Computed values

Crystal, Theory, Remark, Result, expt.
"Ge–Si0.0625Ge0.9375 heterointerface, pseudomorphic on Si(110)", HSE06+SOC, -, CBO (Si0.0625Ge0.9375 relative to Ge) -0.00444 eV; VBO (Ge relative to Si0.0625Ge0.9375) 0.0881 eV; calculated bandgap of Ge 0.173 eV; calculated bandgap of Si0.0625Ge0.9375 0.257 eV, -
"In0.1875Ga0.8125As–GaAs heterointerface, pseudomorphic on GaAs(001)", HSE06+SOC, -, CBO (GaAs relative to In0.1875Ga0.8125As) 0.193 eV; VBO (In0.1875Ga0.8125As relative to GaAs) 0.0940 eV; calculated bandgap of In0.1875Ga0.8125As 1.02 eV; calculated bandgap of GaAs 1.30 eV, -
Si0.6875Ge0.21875Sn0.09375/Si0.5Ge0.5 on Ge(001), HSE06+SOC, -, CBO (Si0.5Ge0.5 relative to Si0.6875Ge0.21875Sn0.09375) 0.0319 eV; VBO (Si0.6875Ge0.21875Sn0.09375 relative to Si0.5Ge0.5) -0.0630 eV; calculated bandgap of Si0.6875Ge0.21875Sn0.09375 0.699 eV; calculated bandgap of Si0.5Ge0.5 0.668 eV, -
GaAs/In0.125Al0.125Ga0.75As on GaAs(001), HSE06+SOC, -, CBO (In0.125Al0.125Ga0.75As relative to GaAs) -0.0331 eV; VBO (GaAs relative to In0.125Al0.125Ga0.75As) 0.00884 eV; calculated bandgap of GaAs 1.30 eV; calculated bandgap of In0.125Al0.125Ga0.75As 1.28 eV, -
CdSe/MgSe on MgSe(001), HSE06+SOC, -, CBO (MgSe relative to CdSe) 1.30 eV; VBO (CdSe relative to MgSe) 0.901 eV; calculated bandgap of CdSe 1.33 eV; calculated bandgap of MgSe 3.52 eV, -
"In0.8125Ga0.1875As–InAs heterointerface, pseudomorphic on InAs(001)", HSE06+SOC, -, CBO (InAs relative to In0.8125Ga0.1875As) -0.0184 eV; VBO (In0.8125Ga0.1875As relative to InAs) 0.0558 eV; calculated bandgap of In0.8125Ga0.1875As 0.262 eV; calculated bandgap of InAs 0.300 eV, -
Al0.9375Ga0.0625As/In0.1875Ga0.8125As on GaAs(110), HSE06+SOC, -, CBO (In0.1875Ga0.8125As relative to Al0.9375Ga0.0625As) -0.275 eV; VBO (Al0.9375Ga0.0625As relative to In0.1875Ga0.8125As) -0.633 eV; calculated bandgap of Al0.9375Ga0.0625As 1.96 eV; calculated bandgap of In0.1875Ga0.8125As 1.06 eV, -
"Zn0.375Cd0.625Se–Hg0.4375Mg0.5625S0.1875Se0.8125 heterointerface, pseudomorphic on InP(001)", HSE06+SOC, -, CBO (Hg0.4375Mg0.5625S0.1875Se0.8125 relative to Zn0.375Cd0.625Se) -0.158 eV; VBO (Zn0.375Cd0.625Se relative to Hg0.4375Mg0.5625S0.1875Se0.8125) 0.160 eV; calculated bandgap of Zn0.375Cd0.625Se 1.62 eV; calculated bandgap of Hg0.4375Mg0.5625S0.1875Se0.8125 1.62 eV, -
"In0.75Ga0.25As–In0.75Al0.25As heterointerface, pseudomorphic on InP(001)", HSE06+SOC, -, CBO (In0.75Al0.25As relative to In0.75Ga0.25As) 0.308 eV; VBO (In0.75Ga0.25As relative to In0.75Al0.25As) 0.122 eV; calculated bandgap of In0.75Ga0.25As 0.448 eV; calculated bandgap of In0.75Al0.25As 0.878 eV, -
"InP–InAs heterointerface, pseudomorphic on GaAs0.3125Sb0.6875(001)", HSE06+SOC, -, CBO (InAs relative to InP) -0.480 eV; VBO (InP relative to InAs) -0.441 eV; calculated bandgap of InP 1.24 eV; calculated bandgap of InAs 0.317 eV, the interface of InP with InAs: conduction band offset 0.5 eV (InP's edge is the higher)
"In0.25Ga0.75As0.5625Sb0.4375–GaAs0.5625Sb0.4375 heterointerface, pseudomorphic on GaAs0.5625Sb0.4375(110)", HSE06+SOC, -, CBO (GaAs0.5625Sb0.4375 relative to In0.25Ga0.75As0.5625Sb0.4375) 0.0760 eV; VBO (In0.25Ga0.75As0.5625Sb0.4375 relative to GaAs0.5625Sb0.4375) 0.158 eV; calculated bandgap of In0.25Ga0.75As0.5625Sb0.4375 0.513 eV; calculated bandgap of GaAs0.5625Sb0.4375 0.747 eV, -
"In0.1875Al0.8125P–MgS0.8125Se0.1875 heterointerface, pseudomorphic on GaAs(110)", HSE06+SOC, this method failed a lab check: barrier for electrons, CBO (MgS0.8125Se0.1875 relative to In0.1875Al0.8125P) 0.379 eV, -